formula, space group, system, functional, remark, result, measured
CdI2-type rhodium ditelluride, -, -, vdW-DF, doubtful: it relaxed to a cell whose proportions differ from the given one's by over 8%, lowest optical phonon at the zone centre (negative if imaginary) 105.9 cm⁻¹, -
Ru3Rh, Pm-3m, -, LDA, -, energy of formation 0.08 eV/atom, -
CdHgZn3S5, R3m, -1.6% biaxial strain in the (0001) plane, r2SCAN, -, "hole mass (harmonic mean over directions) 0.445 m_e; energy relative to the unstrained cell 4.395 meV/atom; mean in-plane stress, positive in tension -1.954 GPa", -
Cd7Ge, P4/mmm, -, PET-OMat-S (machine-learned potential), -, shear modulus (Hill average) 3.27 GPa; Young's modulus (Hill average) 9.57 GPa; elastic constant C11 59.89 GPa; elastic constant C12 28.09 GPa; elastic constant C13 37.57 GPa; elastic constant C33 57.66 GPa, -
SrFeSO2, P4/mmm, -, PET-OMat-S (machine-learned potential), -, bulk modulus 84 GPa, -
SrZrPd2P2, R3m, -, PBEsol, -, density 6.163 g/cm³; mean distance to the nearest neighbour 2.577 Å; lattice constant a 4.237 Å; lattice constant c 23.58 Å; mean distance from the P site to its first shell of neighbours 2.567 Å, -
Pt2SiGe, Pmc21, -, WC, doubtful: it includes the strain energy of another functional's geometry, energy of formation -0.58 eV/atom, -
Fe6InGe6, P6/mmm, -, PBE, -, volume 14.3 Å³/atom, -
CoNi3O4, P2/m, -1.5% uniaxial strain along [100], PBEsol, -, volume 8.8 Å³/atom, -
Ag6STeI2, C2, -2.25% uniaxial strain along [001], PBE, -, "hole mass (harmonic mean over directions) 0.822 m_e; energy relative to the unstrained cell 0.726 meV/atom; uniaxial stress, positive in tension -0.400 GPa", -
Sr2LaCr3O8, P4/mmm, -, PBE+U, -, volume 13.2 Å³/atom, -
CrMoC2, R-3m, -, MACE-MPA-0 (machine-learned potential), -, volume 9.3 Å³/atom, -
HfWC2, P4/mmm, on the lattice of HfTiC2, r2SCAN, -, density of states within about 0.2 eV of the Fermi level 0.348 states/eV per atom; mean Fermi velocity 7.857 10⁵ m/s, -
Ba2TiSnO6, P4/mmm, +3% uniaxial strain along [100], PET-OMAD-S+D3(BJ) (machine-learned potential), -, volume 13.2 Å³/atom, -
NdYAu2Bi4, P4mm, -, PBEsol, -, net moment 0.42 μB/atom, -
In2GaAlO6, Cm, +6.75% shear strain between [100] and [010], optB88-vdW, -, energy relative to the unstrained cell 8.104 meV/atom; shear stress 3.201 GPa, -
aluminium antimonide, Cm, started as P1, PBEsol, -, shortest distance from Al to another atom 2.799 Å, -
ScGaAl2N4, P3m1, -, SevenNet-0 (machine-learned potential), -, shear modulus (Hill average) 77.59 GPa; Young's modulus (Hill average) 203.1 GPa; elastic constant C11 291.2 GPa; elastic constant C12 123.9 GPa; elastic constant C13 113.4 GPa; elastic constant C33 309.8 GPa, -
Hf3NbC4, Pm-3m, -, r2SCAN, -, volume 12.1 Å³/atom, -
GeSi2O6, C222, "+2.25% biaxial strain in the (001) plane, other dimensions held", PBE+D3(BJ), -, "energy relative to the unstrained cell 9.837 meV/atom; mean in-plane stress, positive in tension 4.623 GPa", -
ordered Sc0.75In0.25N, Cmmm, -, PBE, -, lattice constant a 6.419 Å; lattice constant b 9.165 Å; lattice constant c 3.233 Å; density 5.338 g/cm³; mean distance to the nearest neighbour 2.253 Å, -
molybdenum, Im-3m, +1.5% biaxial strain in the (001) plane, LAK, -, calculated band gap 0.00 eV, "unstrained Mo (Im-3m): band gap = 0 eV (a metal, no gap)"
Mo2PtNi, Pmmm, -, PBEsol, -, density of states within about 0.2 eV of the Fermi level 0.828 states/eV per atom; mean Fermi velocity 3.506 10⁵ m/s, -
NiCu3, C2/m, -, LDA, -, density of states within about 0.2 eV of the Fermi level 0.511 states/eV per atom; mean Fermi velocity 5.113 10⁵ m/s, -